First-principles data

amorphous SiO$_{2}$ surface bearing 4.1 OH per square nanometre, etch step (*O)SiF3 + HF(g) + H2O(g) → *OH + H2O(g) + SiF4(g) (HF breaking the last Si-O back bond, with H2O as the proton's relay; once the site has reacted with 1 HF), at a site where one Si atom starts bonded to F at 1.56, F at 1.57, F at 1.57, O at 1.59 Å, 1.45 nm² cell | r2SCAN+rVV10 (remark: not checked against measurements; one patch of a glass that a learned potential made; one site of one small amorphous model; the surface is metastable, as it has a lower form) | coadsorption energy of the two molecules before reaction (negative = bound) -1.40 eV | overall reaction energy, separated reactants to separated products -0.12 eV | ΔE from separated reactants to adsorbed products, prior to desorption -1.11 eV | ΔE$_{des}$ for both gaseous products 0.98 eV